| compound | case | theory | remark | ¹⁷O isotropic hyperfine coupling constant [MHz] | A_dip(¹⁷O) (A∥ = A_iso + 2A_dip) [MHz] | Voronoi atomic spin population ρ [electrons] | atomic s spin population ρs (PAW sphere) [electrons] | net p-electron spin within the atom's projector augmented-wave sphere [electrons] |
|---|---|---|---|---|---|---|---|---|
| A-type La2O3 | Zr dopant on a La site, charge 0, spin 1/2, about Cs symmetry, nucleus: O with 1 Zr at 2.15 Å and 3 La at 2.32 to 2.37 Å, 2.15 Å from the atom with the most spin | hybrid DFT (HSE06) | this charge is never the stable one | -6.45 | -6.03 | 0.072 | 0.001 | 0.025 |